| Compound | Space group | Case | Theory | Remark | Result |
|---|---|---|---|---|---|
| zincblende InP | F-43m | phosphorus–magnesium defect pair (P_In–Mg_In), charge -1, C1 symmetry, local vibrational mode: the 13th highest of 14 found about its light atoms, in a phonon gap | r2SCAN meta-GGA | further local modes may be missing | share of the mode's kinetic energy (on the defect's Mg) 0.32; share of the mode's kinetic energy (on a P 2.56 Å from the defect's Mg) 0.09; share of the mode's kinetic energy (on a P 2.51 Å from the defect's Mg, the higher in share of 2 such) 0.07; share of the mode's kinetic energy (on a nearby In, the higher in share of 2 such) 0.07; share of the mode's kinetic energy (on a P 2.51 Å from the defect's Mg, the lower in share of 2 such) 0.03; share of the mode's kinetic energy (on a P 2.23 Å from the defect's P) 0.02 |
| α-GaN | - | oxygen at an interstitial site (O_i), charge -2, C3v symmetry, local vibrational mode: the 3rd highest of 3 found about its light atoms, degenerate, in a phonon gap | r2SCAN meta-GGA | - | share of the mode's kinetic energy (on the defect's O) 0.21; share of the mode's kinetic energy (on an N 2.36 Å from the defect's O) 0.20; share of the mode's kinetic energy (on a nearby N, the highest in share of 3 such) 0.12; share of the mode's kinetic energy (on a nearby N, the 2nd highest in share of 3 such) 0.11; share of the mode's kinetic energy (on a nearby N, the 3rd highest in share of 3 such) 0.06; angle of the motion from the c axis (for the defect's O) 73 degrees |